MACE-MPA-0 (machine-learned potential) predicts that monoclinic Ni₂CoRu₃ [Cm] has a lowest optical phonon at the zone centre (negative if imaginary) of 105.8 cm⁻¹.

r2SCAN meta-GGA gives trigonal NbTi₃Cr₂N₆ [P3m1] a density of states within about 0.4 eV of the Fermi level of 0.340 states/eV per atom, a spin polarisation near the Fermi level of -5.47 % and a largest spin moment on one atom of 2.479 μB.

r2SCAN meta-GGA gives the point defect V_C× (next to 3 Al and 3 Nb) in rhombohedral Nb₃Al₄C₆ [R3̄m] (52-site supercell, all Δμ = 0 relative to the elemental phases) a defect formation energy of 1.1 eV.

HSE06 hybrid DFT predicts that a neutral Zr interstitial in Zr2Ga [P63/mmc] (36-atom cell) has a density of states within about 0.4 eV of the Fermi level of 0.640 states/eV per atom.

r2SCAN meta-GGA gives the point defect S_O in monoclinic H₂Cu₃O₂F₄ [P2₁/c] (1 out of 8) (remark: not the ground state) a computed widest gap near the Fermi level of 1.032 eV and a computed gap between filled and empty levels of 1.032 eV.

r2SCAN meta-GGA gives the point defect N_Se (site 2 of 2) in trigonal W₃Se₂Te₄ [P3m1] (1 out of 8) (remark: doubtful: the moment doesn't fit the electron count, so bands are partly filled on this k-mesh) a net spin moment of the cell of 0.716 μB and a largest spin moment on one atom of 0.101 μB.

HISS predicts that tetragonal YSrSe₂F (100) [P4/nmm] (8.1 Å slab) has an ionization potential of 5.4 eV.

DFT (PBEsol) gives LaMnSbO6 [P312] a lattice constant a of 5.119 Å and a lattice constant c of 5.183 Å.

DFT-LDA predicts that monoclinic CaGeO₃ (001) [C2/c] (10.7 Å slab) (remark: doubtful: it includes the strain energy of another functional's geometry) has a surface energy of 0.9 J/m².

PET-OMAD-S (machine-learned potential) predicts that the point defect Zn_Al in monoclinic AlNiLa [P2₁/c] (1 out of 8) has a substitution energy of 0.5 eV.

DFT (PBEsol) predicts that a sheet of PdTeO3 [P21/m] (1 layer) (remark: doubtful: it includes the strain energy of another functional's geometry) has an energy of formation of -0.6 eV per atom.

r2SCAN meta-GGA gives rhombohedral Al₄Cu₂Ag (101̄1) [R3̄m] (12.0 Å slab) a work function of 4.3 eV.